DFT results

DFT (PBE) predicts that a (101)-oriented surface of CoPtSi₄ (P4/mmm) (12.8 Å thick film) has a surface energy γ of 1.09 J/m^2.
DFT (PBE) predicts that a (112̄0)-oriented surface of Ga₃PAsSb (P3m1) (8.2 Å thick film) has a surface energy γ of 0.45 J/m^2.
DFT (PBEsol) gives a (001) film of SiO2 (about 9 Å thick) a lattice parameter a of 7.123 Å, a lattice parameter b of 7.123 Å, a mean nearest-neighbor separation of 1.591 Å and an out-of-plane distance between the outermost atoms of 7.850 Å.
MACE-MPA-0 (machine-learned potential) gives Au (Fm-3m) a B_0 of 135 GPa. In experiments on it, the bulk modulus is 167 GPa (fcc, 298 K).
PET-MAD-S 1.6 (machine-learned potential) predicts that Sn₄GeSeTe₄ (R3m) has an atomic volume of 31.0 Å³/atom.
r2SCAN meta-GGA gives a (001)-oriented surface of η-AuSn₄ (Ccce) (9.8 Å thick film) an electronic DOS in a window of about ±0.2 eV centered on the Fermi energy of 0.396 states/eV per atom.
DFT (PBE) predicts that PrTiO₃ (R3̄c) has an electronic DOS in a window of about ±0.4 eV centered on the Fermi energy of 1.090 states/eV per atom, a DOS spin polarization near E_F of 68.51 % and a highest spin magnetic moment among all atomic sites of 2.181 Bohr magnetons. In the lab, PrTiO3 (phase not stated) shows an ordered moment of 1.35 μB (for Pr, 7 K, neutron diffraction).
r²SCAN+D3(BJ) predicts that a neutral S monovacancy (V(S)) in Cd₄SSe₂Te (P3m1) (32-site supercell, all Δμ = 0 relative to the elemental phases) (remark: doubtful: it includes the strain energy of another functional's geometry) has an energy of formation of 3.24 eV.